crystal & system & functional & remark & C_Q(³⁵Cl) [MHz] & net unpaired spin inside the atomic Voronoi polyhedron [electrons] \\
\hline
alpha-Al2O3 & substitutional Cl on the O site next to substitutional F on the O site (ClO–FO), charge -1, spin 1/2, about C1 symmetry, nucleus: Cl with 4 Al at 2.20 to 2.43 Å and 1 F at 2.37 Å, part of the defect, 2.43 Å from the atom with the most spin & DD-PBE0 on HSE06 geometries & this charge is never the stable one & 15.4 & 0.022 \\